{"compound": "Cd3ZnS2Se2", "space_group": "Pm", "method": "PBE", "cell volume per atom [A^3/atom]": 26.3}
{"compound": "hexagonal Ni₄LuB", "space_group": "No. 191", "method": "PBE", "cell volume per atom [A^3/atom]": 12.0}
{"compound": "tetragonal NbTiN₂", "space_group": "No. 123", "method": "rev-vdW-DF2", "cell volume per atom [A^3/atom]": 10.2}
{"compound": "B4N3P", "space_group": "R-3m", "method": "GFN1-xTB (tight binding)", "cell volume per atom [A^3/atom]": 10.9}